Computed values

When a Ga atom (bonded to 4 O; to 5 O without the defect; 3.90 Å from the defect) at an O vacancy (charge +2; the missing O was bonded to 3 Ga; nearest metals Ga at 1.9 Å, Ga at 2.0 Å, Ga at 2.1 Å, Ga at 2.7 Å and Ga at 2.9 Å) in amorphous-phase Ga₂O₃ is calculated with HSE06 on r2SCAN geometries (remark: such values missed their lab check; a learned potential made the glass), the ⁷¹Ga QCC (C_Q) is 24.1 MHz.
When a Ga atom (bonded to 5 O at 1.90 to 2.10 Å) in non-crystalline InGaZnO₄ formed by cooling at 270 kelvin per picosecond (defect-free, quenched sample 6) is calculated with r2SCAN with semicore states (remark: such values missed their lab check; a learned potential made the glass), the ⁷¹Ga QCC (C_Q) is -17.0 MHz.